We ran HSE06@PBE on the (001) surface of GeSiO4 in P21 (21.1 Å film) and found that its EA is 4.71 eV.